Within optB86b-vdW on r2SCAN geometries, Ru$_{\mathrm{i}}$ in tantalum diboride (TaB$_{2}$) (P6/mmm) (remark: not checked against measurements; it pushes an atom of B off its site) is found to have a heat of solution of Ru from bulk ruthenium of 6.21 eV.
Vanadium replacing Ni in dinickel silicide (Ni$_{2}$Si) (Pnma) (lowest-energy inequivalent site) was studied in PBEsol on r2SCAN geometries (remark: not checked against measurements), where its defect formation energy of dissolved V, chemical potentials fixed by bulk V and bulk Ni equals 0.77 eV.
an added Sn atom in a-Si$_{4}$O$_{5}$N$_{2}$ (charge q = +2, E$_{F}$ − E$_{VBM}$ = E$_{g}$/2, mean of the per-cell minimum-energy sites) was studied in HSE06 on r2SCAN geometries (remark: not checked against measurements; a learned potential made the glass), where its solution energy referenced to the isolated Sn atom equals -0.94 eV.
Within PBEsol on r2SCAN geometries, Re$_{\mathrm{Ti}}$ in titanium aluminum nitride Ti$_{2}$AlN (P6$_{3}$/mmc) (remark: not checked against measurements) is found to have a defect formation energy of dissolved Re, chemical potentials fixed by bulk Re and bulk Ti of 2.29 eV.
Within optB86b-vdW on r2SCAN geometries, Co$_{\mathrm{Ru}}$ in intermetallic Ru$_{2}$Al$_{3}$ (I4/mmm) (chemical potentials bounded by the elemental phases or spontaneous vacancy formation, competing compounds not considered) (remark: not checked against measurements) is found to have a heat of solution of bulk cobalt at the Ru-rich limit of 0.45 eV and a heat of solution of bulk cobalt at the Al-rich limit of -1.22 eV.
Vanadium replacing Si in rhodium monosilicide (RhSi) (Pnma) was studied in r2SCAN meta-GGA (remark: not checked against measurements), where its defect formation energy of dissolved V, chemical potentials fixed by bulk V and bulk Si equals 2.13 eV.
Hf$_{\mathrm{Zr}}$ in zirconium (Zr) (P6$_{3}$/mmc) was studied in r2SCAN meta-GGA (remark: not checked against measurements), where its heat of solution of Hf from bulk hafnium equals 0.01 eV.
Within r2SCAN meta-GGA, La$_{\mathrm{Cu}}$ in copper dialuminide (CuAl$_{2}$) (I4/mcm) (remark: not checked against measurements; the whole cell distorts, so it may depend on the cell's size) is found to have a defect formation energy of dissolved La, chemical potentials fixed by bulk La and bulk Cu of 3.36 eV.
Cr$_{\mathrm{Si}}$ in cobalt disilicide (CoSi$_{2}$) (Fm$\bar{3}$m) was studied in optB86b-vdW on r2SCAN geometries (remark: not checked against measurements), where its defect formation energy of dissolved Cr, chemical potentials fixed by bulk Cr and bulk Si equals 0.63 eV.
Within r2SCAN meta-GGA, Bi$_{\mathrm{Si}}$ in titanium disilicide (TiSi$_{2}$) (Fddd) (remark: not checked against measurements) is found to have a defect formation energy of dissolved Bi, chemical potentials fixed by bulk Bi and bulk Si of 2.44 eV.
Within optB86b-vdW on r2SCAN geometries, Nb$_{\mathrm{Zr}}$ in zirconium mononitride (ZrN) (Fm$\bar{3}$m) (remark: not checked against measurements) is found to have a defect formation energy of dissolved Nb, chemical potentials fixed by bulk Nb and bulk Zr of 1.55 eV.
Within PBEsol on r2SCAN geometries, Ni on Si's site in IrSi (Pnma) (rich limits set by the pure elements or spontaneous vacancies, ignoring other compounds) (remark: not checked against measurements) is found to have a heat of solution of bulk nickel at the Ir-rich limit of 1.38 eV and a heat of solution of bulk nickel at the Si-rich limit of 2.83 eV.
Within optB86b-vdW on r2SCAN geometries, Zn$_{\mathrm{P}}$ in molybdenum monophosphide (MoP) (P$\bar{6}$m2) (chemical potentials bounded by the elemental phases or spontaneous vacancy formation, competing compounds not considered) (remark: not checked against measurements) is found to have a heat of solution of bulk zinc at the Mo-rich limit of 0.75 eV and a heat of solution of bulk zinc at the P-rich limit of 2.12 eV.
Within RPBE on rescaled r2SCAN geometries, P trapped at a vacancy of Ni in Ni2Al3 (P-3m1) (P next to 8 Al and 3 Ni, including the vacancy's formation, P taken from PH3 with release of H2, removed Ni referred to the pure element) (remark: not checked against measurements) is found to have a dissolution energy neglecting zero-point vibrations of 2.11 eV and a solution energy including r2SCAN zero-point energy of 1.92 eV.
Within r2SCAN meta-GGA, an added Re atom in a-TaB$_{2}$ (relaxed from the largest voids, site-averaged) (remark: not checked against measurements; a learned potential made the glass; the glass settled further at some sites) is found to have a heat of solution relative to bulk Re of 0.25 eV.
Within r2SCAN+rVV10 on r2SCAN geometries, an extra Y atom in amorphous Si2N2O (charge +3, Fermi level at mid-gap, mean over cells' lowest sites) (remark: not checked against measurements; a learned potential made the glass; the guest binds to a flaw of the glass in some cells) is found to have a heat of solution relative to bulk Y of -0.19 eV and a solution energy referenced to the isolated Y atom of -4.52 eV.
an added Sb atom in a-Ta$_{40}$W$_{35}$Si$_{25}$ (relaxed from the largest voids, site-averaged) was studied in RPBE on r2SCAN geometries (remark: not checked against measurements; a learned potential made the glass; an estimate, as the glass settled further at some sites), where its heat of solution relative to bulk Sb equals 1.88 eV.
Within PBEsol on r2SCAN geometries, Co on Mo's site in MoSi2 (I4/mmm) (remark: not checked against measurements; may not be converged with the cell's size) is found to have a defect formation energy of dissolved Co, chemical potentials fixed by bulk Co and bulk Mo of 1.83 eV.
Within RPBE on rescaled r2SCAN geometries, Br$_{\mathrm{i}}$ in rhodium aluminide (RhAl) (Pm$\bar{3}$m) (ground-state configuration, Br adjacent to 2 Al and 4 Rh, for HBr reacting to give dissolved Br and free H$_{2}$) (remark: not checked against measurements; the small cell strains the interstitial, raising its energy) is found to have a dissolution energy neglecting zero-point vibrations of 9.29 eV and a solution energy including r2SCAN zero-point energy of 9.31 eV.
B$_{\mathrm{i}}$ in elemental iron (Fe) (Im$\bar{3}$m) (FM order, most stable configuration, 6 Fe around B, B from B$_{2}$H$_{6}$ decomposition with H$_{2}$ evolution) was studied in r2SCAN on rescaled RPBE geometries (remark: the same calculation in RPBE missed its lab check on heats of solution; this functional tends to overestimate metals' moments), where its dissolution energy neglecting zero-point vibrations equals 0.84 eV and its solution energy including RPBE zero-point energy equals 0.51 eV.
C$_{\mathrm{i}}$ in tungsten mononitride (WN) (Pm$\bar{3}$m) (ground-state site, C–W coordination number 6, carbon uptake from CH$_{4}$ with H$_{2}$ evolution) was studied in r2SCAN meta-GGA (remark: not checked against measurements), where its dissolution energy neglecting zero-point vibrations equals 1.52 eV and its heat of solution with zero-point correction equals 0.97 eV.
an added Nb atom in a-TiN (relaxed from the largest voids, site-averaged) was studied in r2SCAN meta-GGA (remark: not checked against measurements; a learned potential made the glass; the glass settled further at some sites), where its heat of solution relative to bulk Nb equals 0.36 eV.
One Ar atom in amorphous LaAlO3 (at one cell's lowest site, centred 2.12 Å from the nearest atom of the undisturbed glass, closest contact Ar to O 2.85 Å) was studied in r2SCAN+rVV10 (remark: not checked against measurements; a learned potential made the glass; bonds of the glass change; counted from a lower form of the glass; a structure isn't fully relaxed), where its dissolution energy (referenced to the free gas, negative if favorable) equals 0.52 eV and its E$_{sol}$(with ZPE) − E$_{sol}$(without ZPE) equals 0.03 eV.
Within rev-vdW-DF2 on r2SCAN+rVV10 geometries, one Ar atom in amorphous TiSi$_{2}$O$_{6}$ network (most favorable site in one cell, center to nearest glass atom 3.26 Å before insertion, shortest contact after insertion 3.33 Å for Ar–O) (remark: not checked against measurements; a learned potential made the glass; bonds of the glass change) is found to have a dissolution energy (referenced to the free gas, negative if favorable) of -0.27 eV.